(010) In3Se2S2 surface [C2/m], 5.8 Å thick | DFT-PBEsol | density of states within about 0.2 eV of the Fermi energy: 0.281 states/eV per atom
(010) IrIn surface [C2/m], 8.9 Å thick | DFT-r2SCAN | density of states within about 0.2 eV of the Fermi energy: 0.676 states/eV per atom
RhNi4Al5 [P4/mmm] | vdW-DF3-opt2 | density of states within about 0.2 eV of the Fermi energy: 0.379 states/eV per atom
(101) VRu3Ge2 surface [P4/mmm], 8.5 Å thick | DFT-PBEsol | density of states within about 0.2 eV of the Fermi energy: 0.750 states/eV per atom | maximum spin magnetic moment on a single atom: 0.000 μ_B